Computed values

Crystal; Case; Functional; Crystal density [g/cm3]; Effective polar phonon frequency [cm⁻¹]
polar orthorhombic (Pca21) HfO2 with Sc on 12.5% of the cation sites and compensating vacancies on 3.12% of the O sites; (111) layer biaxially strained by -2%, one Hf28Sc4O62 quasirandom cell, no configurational averaging; r2SCAN+rVV10; 9.861; 307